At the Boltzmann equation in r²SCAN, with Ca's mass set to 87.6 level, CaNb2O6 [P2_1/c, #14] (temperature: 300, grain: 20, mass of: Ca, mass: 87.6) shows a relative coherence contribution to the lattice thermal conductivity at 300 K (BTE, r2SCAN, one element's mass changed) of 16.88 %, a four-phonon contribution to the total scattering rate of heat-carrying phonons at 300 K with one element's mass modified (BTE, r2SCAN) of 5.6 %, a κ-weighted median phonon MFP at 300 K with mass substitution on one element (Boltzmann transport, r2SCAN meta-GGA) of 16.7 nm, a lattice thermal conductivity along the a axis at 300 K from the Boltzmann transport equation in r2SCAN with the atomic mass of one element changed of 5.54 W m-1 K-1, a b-axis lattice thermal conductivity at 300 K (BTE, r2SCAN) with the atomic mass of one element changed of 3.36 W m-1 K-1 and a κph ∥ c (300 K, phonon BTE, DFT-r2SCAN, modified mass for one element) of 3.33 W m-1 K-1.